First-principles data

[r2SCAN+rVV10] HfB12 (Fm-3m), (001) surface, 7.3 Å film (remark: doubtful): work function φ = 5.5 eV
[GGA-PBEsol] monoclinic Bi3SeS3 (P21/m, No. 11) (remark: doubtful): DOS within ~0.4 eV of EF = 0.254 states/eV per atom